Simulation summary

Ba2F2OSe2V2 in I4/mmm | r2SCAN | antiferromagnetic-to-paramagnetic transition temperature: 333 K | molecular-field ordering temperature: 1010 K | θCW: -1470 K | spin wave (SW) bandwidth WSW: 202 meV | fastest spin-wave speed: 50 km/s